Computed values

Compound, Symmetry, System, Functional, Ionization energy [eV], observed
wurtzite zinc(II) selenide, P63mc, "(11-20) face, slab thickness = 6.1 Å", PBE, 5.9, ZnSe (F-43m): ionisation energy 6.7 eV (approximate value)
TaVO5, P21/m, "(010) face, slab thickness = 9.3 Å", LDA+U, 6.4, -
BPC2, -, "slab model of the (110) surface, ~11 Å thick ({112} of the parent tetragonal lattice), outermost B replaced by Ga", PBEsol, 4.9, -
CsI3, Pnma, "(010) surface, 6.8 Å film", PBEsol, 5.8, -
MgFeF4, -, "slab model of the (100) surface, ~10 Å slab cut parallel to the {110} planes of the tetragonal parent structure", r2SCAN, 5.0, -
HfSnO4, P21/m, "(010) face, slab thickness = 6.9 Å", PBE0@PBE, 8.6, -
BiSbTe3, -, 2D sheet, PW91, 5.1, -
wurtzite GaSb, P63mc, "(11-20) surface, 8.6 Å film", PBE, 4.6, GaSb (F-43m): ionisation energy 4.91 eV
Bi3Sb3Se3Te2S4, -, 2D sheet, LDA, 5.8, -
sellaite (magnesium fluoride), -, "(001) face, slab thickness = 13.7 Å", PBEsol, 7.8, -
Ba2LaTaO6, C2/m, "(010) surface, 9.1 Å film", PBEsol, 5.1, -
stranskiite (CuZn2As2O8), -, "(001) face, slab thickness = 12.6 Å", r2SCAN, 7.7, -
digallium tritelluride, Cc, "(010) face, slab thickness = 12.9 Å", HSE06@PBE, 5.3, -
ordered Sn0.5Ge0.5S2, -, "V_Ge[0] in a sheet, 24-atom supercell", PBE, 6.0, -
La2ScInO6, P21/c, "(010) face, slab thickness = 11.7 Å", WC, 5.6, -
ordered Ga0.75Al0.25N, Cm, "(010) face, slab thickness = 6.3 Å", HSE06@PBE, 6.8, -